1. MoZrSnSe6 [P312]: rev-vdW-DF2 elastic modulus C44 17.53 GPa, Poisson's ratio from the Hill-averaged bulk and shear moduli 0.274
2. LaNiRuGe₂ [P4/nmm]: PET-OMat-S (machine-learned potential) elastic modulus C44 54.25 GPa, Poisson's ratio from the Hill-averaged bulk and shear moduli 0.318, polycrystalline longitudinal sound velocity 4.682 km/s, isotropic aggregate VS 2.419 km/s, Debye temperature (elastic) 307.3 K
3. HfTa₃Nb₃C₇ [R3m]: SevenNet-0 (machine-learned potential) elastic modulus C44 179.0 GPa, Poisson's ratio from the Hill-averaged bulk and shear moduli 0.303, polycrystalline longitudinal sound velocity 6.513 km/s, isotropic aggregate VS 3.464 km/s, Debye temperature (elastic) 510.5 K
4. Zr₂AuZn₃ [R3̄m]: PET-OMat-S (machine-learned potential) elastic modulus C44 50.22 GPa, Poisson's ratio from the Hill-averaged bulk and shear moduli 0.311, polycrystalline longitudinal sound velocity 4.267 km/s, isotropic aggregate VS 2.235 km/s, Debye temperature (elastic) 286.3 K
5. Sc₄Co₂NiZn [R3̄m]: MACE-MPA-0 (machine-learned potential) elastic modulus C44 52.07 GPa, Poisson's ratio from the Hill-averaged bulk and shear moduli 0.306, polycrystalline longitudinal sound velocity 5.549 km/s, isotropic aggregate VS 2.936 km/s, Debye temperature (elastic) 386.5 K
6. ZrAl₂ [I4₁/amd]: PET-OMat-S (machine-learned potential) elastic modulus C44 80.38 GPa, Poisson's ratio from the Hill-averaged bulk and shear moduli 0.209, polycrystalline longitudinal sound velocity 6.686 km/s, isotropic aggregate VS 4.056 km/s, Debye temperature (elastic) 507.9 K
7. ordered Sc₀.₂Al₀.₄Ga₀.₄N [I4̄m2]: MACE-MPA-0+D3(BJ) (machine-learned potential) elastic modulus C44 97.97 GPa, Poisson's ratio from the Hill-averaged bulk and shear moduli 0.307, polycrystalline longitudinal sound velocity 7.793 km/s, isotropic aggregate VS 4.114 km/s, Debye temperature (elastic) 605.2 K
8. bcc Na: DFT-LDA elastic modulus C44 7.82 GPa, Poisson's ratio from the Hill-averaged bulk and shear moduli 0.312; vs experiment: C44 4.2 GPa (300 K), Poisson's ratio 0.34 (bcc, 298 K, annealed)
9. Ag₄CuAuBi₂Te₈ [I4̄m2]: PET-OMat-S (machine-learned potential) elastic modulus C44 14.36 GPa, Poisson's ratio from the Hill-averaged bulk and shear moduli 0.389
10. C₆H₁₈B₃Cl₆N₃Ge₃ [R3c]: SevenNet-0+D3(BJ) (machine-learned potential) elastic modulus C44 5.90 GPa, Poisson's ratio from the Hill-averaged bulk and shear moduli 0.277
11. WHf2Si2C5 [R3m]: PET-OMAD-S (machine-learned potential) elastic modulus C44 27.52 GPa, Poisson's ratio from the Hill-averaged bulk and shear moduli 0.359, polycrystalline longitudinal sound velocity 5.547 km/s, isotropic aggregate VS 2.600 km/s, Debye temperature (elastic) 371.0 K
12. ZrTi3Te8 [R-3m]: HSE06+D3(BJ) elastic modulus C44 12.63 GPa, Poisson's ratio from the Hill-averaged bulk and shear moduli 0.258
13. CuMg2GaTe4 [I-42m]: MACE-MPA-0 (machine-learned potential) elastic modulus C44 21.45 GPa, Poisson's ratio from the Hill-averaged bulk and shear moduli 0.329, polycrystalline longitudinal sound velocity 3.696 km/s, isotropic aggregate VS 1.866 km/s, Debye temperature (elastic) 197.2 K
14. GdSn3 [Pm-3m]: r2SCAN meta-GGA (remark: not the ground state) elastic modulus C44 29.23 GPa, largest single-site spin moment (m_max) 6.775 Bohr magnetons, Poisson's ratio from the Hill-averaged bulk and shear moduli 0.377, polycrystalline longitudinal sound velocity 3.227 km/s, isotropic aggregate VS 1.435 km/s, Debye temperature (elastic) 162.7 K
15. CrRuCo₄Al₂ [R3̄m]: SevenNet-0 (machine-learned potential) elastic modulus C44 41.54 GPa, Poisson's ratio from the Hill-averaged bulk and shear moduli 0.396, polycrystalline longitudinal sound velocity 6.032 km/s, isotropic aggregate VS 2.506 km/s, Debye temperature (elastic) 369.9 K
16. PdCu₁₅ [P6̄m2]: EAM (force field) elastic modulus C44 25.20 GPa, Poisson's ratio from the Hill-averaged bulk and shear moduli 0.369, polycrystalline longitudinal sound velocity 4.571 km/s, isotropic aggregate VS 2.083 km/s, Debye temperature (elastic) 303.8 K
17. CeSc₂In₃ [P4/mmm]: PET-OMat-S (machine-learned potential) elastic modulus C44 56.19 GPa, Poisson's ratio from the Hill-averaged bulk and shear moduli 0.275, polycrystalline longitudinal sound velocity 3.900 km/s, isotropic aggregate VS 2.174 km/s, Debye temperature (elastic) 249.7 K
18. YInOTe2 [P4/nmm]: MACE-MPA-0 (machine-learned potential) elastic modulus C44 9.31 GPa, Poisson's ratio from the Hill-averaged bulk and shear moduli 0.262, polycrystalline longitudinal sound velocity 3.116 km/s, isotropic aggregate VS 1.770 km/s, Debye temperature (elastic) 195.1 K
19. tetragonal MnRh₂Sb: SevenNet-0 (machine-learned potential) (remark: doubtful: it relaxed to a cell whose proportions differ from the given one's by over 8%) elastic modulus C44 23.11 GPa, Poisson's ratio from the Hill-averaged bulk and shear moduli 0.456, polycrystalline longitudinal sound velocity 4.293 km/s, isotropic aggregate VS 1.219 km/s, Debye temperature (elastic) 165.3 K
20. Yb₄SiSe₃ [I4/mmm]: PET-OMat-S (machine-learned potential) elastic modulus C44 25.69 GPa, Poisson's ratio from the Hill-averaged bulk and shear moduli 0.267, polycrystalline longitudinal sound velocity 3.976 km/s, isotropic aggregate VS 2.242 km/s, Debye temperature (elastic) 261.7 K
21. Mn₂AlZn [P4/mmm]: SevenNet-0 (machine-learned potential) elastic modulus C44 77.79 GPa, Poisson's ratio from the Hill-averaged bulk and shear moduli 0.371, polycrystalline longitudinal sound velocity 4.614 km/s, isotropic aggregate VS 2.090 km/s, Debye temperature (elastic) 294.6 K
22. Li₂BaCrO₄ [I4̄2m]: LC-ωPBE elastic modulus C44 24.32 GPa, largest single-site spin moment (m_max) 1.623 Bohr magnetons, Poisson's ratio from the Hill-averaged bulk and shear moduli 0.332, polycrystalline longitudinal sound velocity 5.469 km/s, isotropic aggregate VS 2.744 km/s, Debye temperature (elastic) 390.6 K
23. MoCu₃Te₄ [P4̄3m]: HSE06 hybrid DFT elastic modulus C44 16.04 GPa
24. Sn2SeO5 [P-421c]: SevenNet-0 (machine-learned potential) elastic modulus C44 11.44 GPa, Poisson's ratio from the Hill-averaged bulk and shear moduli 0.243, polycrystalline longitudinal sound velocity 2.516 km/s, isotropic aggregate VS 1.467 km/s, Debye temperature (elastic) 181.3 K
25. Pt5AlGe [P4/mmm], on the lattice of Pt5InGe: PET-OMAD-S (machine-learned potential) elastic modulus C44 74.25 GPa, Poisson's ratio from the Hill-averaged bulk and shear moduli 0.331, polycrystalline longitudinal sound velocity 3.958 km/s, isotropic aggregate VS 1.989 km/s, Debye temperature (elastic) 263.1 K
26. Hf₅Fe₄Cu [P4/mmm]: PET-OMat-S (machine-learned potential) elastic modulus C44 59.56 GPa, Poisson's ratio from the Hill-averaged bulk and shear moduli 0.304, polycrystalline longitudinal sound velocity 4.414 km/s, isotropic aggregate VS 2.342 km/s, Debye temperature (elastic) 311.1 K
27. RbHgTlCl₆ [P312]: PET-OMAD-S (machine-learned potential) elastic modulus C44 6.03 GPa, Poisson's ratio from the Hill-averaged bulk and shear moduli 0.372, polycrystalline longitudinal sound velocity 2.250 km/s, isotropic aggregate VS 1.017 km/s, Debye temperature (elastic) 107.4 K
28. WCo3Si5 [I-4m2]: PET-OMat-S (machine-learned potential) elastic modulus C44 70.76 GPa, Poisson's ratio from the Hill-averaged bulk and shear moduli 0.317, polycrystalline longitudinal sound velocity 6.284 km/s, isotropic aggregate VS 3.251 km/s, Debye temperature (elastic) 455.7 K
29. CoCu3 [P4/nmm]: SevenNet-0 (machine-learned potential) elastic modulus C44 50.39 GPa, Poisson's ratio from the Hill-averaged bulk and shear moduli 0.388, polycrystalline longitudinal sound velocity 4.758 km/s, isotropic aggregate VS 2.039 km/s, Debye temperature (elastic) 302.9 K
30. Au₃CuInBi [P3m1]: PET-OMat-S (machine-learned potential) (remark: doubtful: it relaxed to a cell whose proportions differ from the given one's by over 8%) elastic modulus C44 18.60 GPa, Poisson's ratio from the Hill-averaged bulk and shear moduli 0.421, polycrystalline longitudinal sound velocity 2.408 km/s, isotropic aggregate VS 0.889 km/s, Debye temperature (elastic) 108.1 K
31. LaCoGe [I4₁md]: SevenNet-l3i5 (machine-learned potential) elastic modulus C44 13.11 GPa, Poisson's ratio from the Hill-averaged bulk and shear moduli 0.423, polycrystalline longitudinal sound velocity 3.965 km/s, isotropic aggregate VS 1.450 km/s, Debye temperature (elastic) 177.4 K
32. Sr₂Ca₂Sb₂S [I4/mmm]: PET-OMAD-S (machine-learned potential) elastic modulus C44 18.89 GPa, Poisson's ratio from the Hill-averaged bulk and shear moduli 0.234, polycrystalline longitudinal sound velocity 4.320 km/s, isotropic aggregate VS 2.545 km/s, Debye temperature (elastic) 264.8 K